When vacancy-mediated Zr diffusion in hexagonal TiB₂ [P6/mmm] (on Ti's site, paired with a vacancy of Ti) is calculated with optB86b-vdW on r2SCAN geometries (remark: the same calculation in r2SCAN missed its lab check; may not be converged with the cell's size), the activation energy of diffusion at a fixed vacancy concentration is 6.23 eV.